Simulation summary

- amorphous InGaZnO4 of low density (5.53 g/cm³), O atom (bonded to 1 Ga and 2 Zn; 2.90 Å from the defect) at two interstitial H from a split H2 (charge 0; as one H on metal and a hydroxyl; the metals nearest to either H are Zn at 1.6 Å, Ga at 2.4 Å, Zn at 2.5 Å, Ga at 2.6 Å and Zn at 2.7 Å): HSE06 on r²SCAN geometries (remark: such values missed their lab check; a learned potential made the glass) quadrupole coupling C_Q of ¹⁷O 3.79 MHz
- wurtzite aluminium nitride [No. 186], pair made of B incorporated on the Al sublattice and the N vacancy, spin magnetic moments of 0 and 1 μB in charge states +3 and +2, respectively: HISS (remark: such values missed their lab check) emission width at 0 K (electron capture at charge +3) 0.56 eV
- N:ZrO₂ (antipolar Pbca, N on 3.12% of anion sites, compensating V_O on 1.56% of O sites), clamping: polar-phase (001) plane at -2% biaxial strain, orientation: lowest in energy for this phase, cell: Zr₃₂O₆₁N₂: r²SCAN+rVV10 (remark: not checked against measurements) calculated band gap (counting any defect levels) 3.6 eV
- amorphous In-Ga-Zn oxide (In:Ga:Zn = 10:1:1), Ga atom (bonded to 4 O; 2.94 Å from the defect) at interstitial H (charge -1; as a hydroxyl; nearest metals In at 2.4 Å, In at 2.7 Å, In at 2.8 Å, Ga at 2.9 Å and In at 3.4 Å): HSE06 on r²SCAN geometries (remark: such values missed their lab check; a learned potential made the glass; the structure isn't a minimum in HSE06; it may ionize in a larger cell; metals trap two of the electrons, and in HSE06 such forms are almost never as stable as charge +1; includes a lasting rearrangement of the glass) quadrupole coupling C_Q of ⁷¹Ga -17.1 MHz